Calculated properties

At the B3LYP-D4/C-PCM level, the first intermediate of aqueous Si-N bond cleavage by H2O, assisted by HF, in Si(NH₂)₂F-NHSiH₃ (silicon nitride cluster model) (3 further explicit waters, etchant at 1 mol/L, associative path; at this point: adduct) shows a r(Si–N_leaving) of 1.721 Å, a new Si–O bond length of 1.862 Å and an angle between the newly formed bond and the leaving-group bond of 90 °.
According to B3LYP-D4/C-PCM, the fourth intermediate in the aqueous cleavage of the Si-N bond of Si(NH2)2F-NHSiH3 (a cluster model of silicon nitride) by HF with H3PO4 (3 further explicit waters, etchant at 1 mol/L, its parts already together, associative path; at this point: adduct) has a r(Si–N_leaving) of 1.930 Å, a new Si–O bond length of 1.747 Å and an angle between the newly formed bond and the leaving-group bond of 88 °.
At the B3LYP-D4/C-PCM level, the second transition state in the aqueous cleavage of the Si-N bond of Si(NH2)3-NHSiH3 (a cluster model of silicon nitride) by water (helped by H2PO4⁻) (3 further explicit waters, etchant at 1 mol/L, associative path; at this point: H transfer) shows a r(Si–N_leaving) of 1.784 Å and an imag. freq. (abs. value) of 583 1/cm.
At the B3LYP-D4/C-PCM level, the transition state of the first step of aqueous silicon–nitrogen bond cleavage by HCl in the silicon nitride model compound Si(NHSiH₃)₃–NH₂ (3 further explicit waters, etchant at 1 mol/L, its parts already together, associative path; at this point: Si-Cl forms) shows a r(Si–N_leaving) of 1.911 Å, an imag. freq. (abs. value) of 78 1/cm, an internuclear distance of the nascent Si–Cl bond of 2.788 Å and an angle between the incoming and leaving groups at the reaction center of 179 °.
According to B3LYP-D4/C-PCM, the fifth transition state in the aqueous cleavage of the Si-N bond of Si(NH2)3-N(SiH3)2 (a cluster model of silicon nitride) by acid hydrolysis with H3O⁺ (3 further explicit waters, etchant at 1 mol/L, associative path; at this point: H transfer) has a r(Si–N_leaving) of 2.017 Å and an imag. freq. (abs. value) of 996 1/cm.
At the ωB97X-D3(BJ) level, the transition state of the gas-phase reaction HN(CH3)2 + Si(OH)(OSiH3)3 → H2O + Si(OSiH3)3(N(CH3)2) (singlet path, step 2 of 2; second reactant: a molecular model of a lone silanol; surface modeled: silica) shows a Si–N separation for the bond created by the reaction of 1.81 Å and a Mayer bond order of the new Si–N bond made by the reaction of 0.89.
According to B3LYP-D4/C-PCM, the second transition state in the aqueous cleavage of the Si-N bond of Si(OH)3-N(SiH3)2 (a cluster model of silicon nitride) by OH⁻ with N(CH3)4⁺ (3 further explicit waters, etchant at 1 mol/L, its parts already together, associative path; at this point: Si-N breaks and H transfer) has a r(Si–N_leaving) of 2.371 Å and an imag. freq. (abs. value) of 195 1/cm.
According to B3LYP-D4/C-PCM, the second transition state in the aqueous cleavage of the Si-N bond of SiF-NH at a corner of the cage Si4(NH)6, whose other corners bear H (a cluster model of silicon nitride) by HF2⁻ (3 further explicit waters, etchant at 1 mol/L, associative path; at this point: Si-N breaks) has a r(Si–N_leaving) of 2.515 Å and an imag. freq. (abs. value) of 159 1/cm.
According to B3LYP-D4/C-PCM, the fifth transition state in the aqueous cleavage of the Si-N bond of Si(NH2)3-N(SiH3)2 (a cluster model of silicon nitride) by H3PO4 with H3O⁺ (3 further explicit waters, etchant at 1 mol/L, its parts already together, associative path; at this point: 3 H transfers) has a r(Si–N_leaving) of 1.886 Å and an imag. freq. (abs. value) of 502 1/cm.
According to B3LYP-D4/C-PCM, the second intermediate in the aqueous cleavage of the Si-N bond of Si(OH)2-NH in the ring Si(OH)2NH(SiH2NH)3 (a cluster model of silicon nitride) by HF2⁻ (3 further explicit waters, etchant at 1 mol/L, associative path; at this point: adduct) has a r(Si–N_leaving) of 1.717 Å, a new Si–F bond length of 1.739 Å and an angle between the newly formed bond and the leaving-group bond of 92 °.
At the B3LYP-D4/C-PCM level, the second transition state in the aqueous cleavage of the Si-N bond of Si(NH2)2F-NHSiH3 (a cluster model of silicon nitride) by water (helped by NH4⁺) (3 further explicit waters, etchant at 1 mol/L, associative path; at this point: H transfer) shows a r(Si–N_leaving) of 1.723 Å and an imag. freq. (abs. value) of 1072 1/cm.
According to B3LYP-D4/C-PCM, TS2 of Si-N scission by H₃PO₄(aq) (silicon nitride modeled as the cluster Si(NH₂)₂F-NHSiH₃) (6 further explicit waters, etchant at 1 mol/L, associative path; at this point: H transfer) has a r(Si–N_leaving) of 1.717 Å and an imag. freq. (abs. value) of 292 1/cm.
According to ωB97X-D3(BJ), an intermediate of the gas-phase reaction Ru(cyclo[CHCHCHCHN])(EtCp) + Si(NH2)4 → Ru(EtCp)(NH2) + Si(NH2)3(cyclo[NCHCHCHCH]) (singlet, whose only reacting bonds are the old Si-N and the new Ru-N; second reactant: a molecular model of an amino group; surface modeled: silicon nitride) has a Si–N separation for the bond created by the reaction of 3.42 Å and a Mayer bond order of the new Si–N bond made by the reaction of 0.00.
According to B3LYP-D4/C-PCM, the first transition state in the aqueous cleavage of the Si-N bond of Si(NH2)2F-NHSiH3 (a cluster model of silicon nitride) by HF with H3O⁺ (3 further explicit waters, etchant at 1 mol/L, its parts already together, associative path; at this point: Si-F forms and 3 H transfers) has a r(Si–N_leaving) of 1.688 Å, an imag. freq. (abs. value) of 116 1/cm, an internuclear distance of the nascent Si–F bond of 2.480 Å and an angle between the incoming and leaving groups at the reaction center of 79 °.
At the B3LYP-D4/C-PCM level, the first intermediate in the aqueous cleavage of the Si-N bond of SiF3-N(SiH3)2 (a cluster model of silicon nitride) by water (helped by ethylenediamine) (3 further explicit waters, etchant at 1 mol/L, associative path; at this point: adduct) shows a r(Si–N_leaving) of 1.728 Å, a new Si–O bond length of 1.828 Å and an angle between the newly formed bond and the leaving-group bond of 92 °.
According to B3LYP-D4/C-PCM, the first transition state in the aqueous cleavage of the Si-N bond of Si(OH)3-NH2 (a cluster model of silicon nitride) by acid hydrolysis with H3O⁺ (4 further explicit waters, etchant at 1 mol/L, associative path; at this point: Si-O forms) has a r(Si–N_leaving) of 1.863 Å, an imag. freq. (abs. value) of 60 1/cm, an internuclear distance of the nascent Si–O bond of 2.433 Å and an angle between the incoming and leaving groups at the reaction center of 173 °.
At the B3LYP-D4/C-PCM level, the first intermediate in the aqueous cleavage of the Si-N bond of SiF-NH at a corner of the cage Si4(NH)6, whose other corners bear H (a cluster model of silicon nitride) by HF2⁻ (3 further explicit waters, etchant at 1 mol/L, associative path; at this point: adduct) shows a r(Si–N_leaving) of 1.754 Å.
At the B3LYP-D4/C-PCM level, the second intermediate in the aqueous cleavage of the Si-N bond of SiF3-NHSiH3 (a cluster model of silicon nitride) by water (helped by acetic acid) (3 further explicit waters, etchant at 1 mol/L, associative path; at this point: adduct) shows a r(Si–N_leaving) of 1.716 Å, a new Si–O bond length of 1.678 Å and an angle between the newly formed bond and the leaving-group bond of 124 °.
At the ωB97X-D3(BJ) level, gaseous Si(NMe2)(OMe)3⁺ (doublet, cation of: (dimethylamino)trimethoxysilane) shows a distance between the silicon and nitrogen atoms of 1.838 Å, a distance from central Si to ligand O of 1.596 Å, a smallest N–Si–O valence angle of 100 °, a ∠(N–Si–O)_max of 105 °, a smallest angle subtended at silicon by two bonded oxygen atoms of 112 ° and a max. bond angle O-Si-O of 118 °.
At the B3LYP-D4/C-PCM level, the second intermediate in the aqueous cleavage of the Si-N bond of Si(OH)3-NH2 (a cluster model of silicon nitride) by acid hydrolysis with H3O⁺ (6 further explicit waters, etchant at 1 mol/L, associative path; at this point: adduct) shows a r(Si–N_leaving) of 1.980 Å.
According to B3LYP-D4/C-PCM, the first intermediate in the aqueous cleavage of the Si-N bond of SiF3-NH2 (a cluster model of silicon nitride) by OH⁻ (3 further explicit waters, etchant at 1 mol/L, associative path; at this point: adduct) has a r(Si–N_leaving) of 1.695 Å, a new Si–O bond length of 1.850 Å and an angle between the newly formed bond and the leaving-group bond of 92 °.
According to ωB97X-D3(BJ), the transition state of the gas-phase reaction Si(CH3)3(NHSi(CH3)3) + Si(OH)(CH3)(OSiH3)2 → Si(CH3)(OSiH3)2(OSi(CH3)3) + Si(CH3)3(NH2) (singlet path; second reactant: a molecular model of a silanol beside a methyl; surface modeled: a low-k organosilicate) has a bond-breaking Si···N distance of 1.89 Å, a Mayer bond order of the breaking Si–N bond of 0.78, a bond-breaking H···O distance of 1.67 Å, a Mayer bond order of the breaking H–O bond of 0.13, a distance between the Si and O atoms of the bond being made of 2.29 Å and a Mayer bond order of the forming Si-O bond of 0.32.
According to B3LYP-D4/C-PCM, the third saddle point on the path by which H₃PO₄ cleaves the Si–N bond of the silicon nitride model compound Si(NH₂)₂F-NHSiH₃ in water (1 further explicit water, etchant at 1 mol/L, associative path; at this point: Si-O forms) has a r(Si–N_leaving) of 1.702 Å, an imag. freq. (abs. value) of 72 1/cm, an internuclear distance of the nascent Si–O bond of 3.025 Å and an angle between the incoming and leaving groups at the reaction center of 174 °.
At the B3LYP-D4/C-PCM level, the seventh transition state in the aqueous cleavage of the Si-N bond of Si(NH2)F2-NH2 (a cluster model of silicon nitride) by F⁻ (3 further explicit waters, etchant at 1 mol/L, associative path; at this point: Si-N breaks) shows a r(Si–N_leaving) of 2.718 Å and an imag. freq. (abs. value) of 120 1/cm.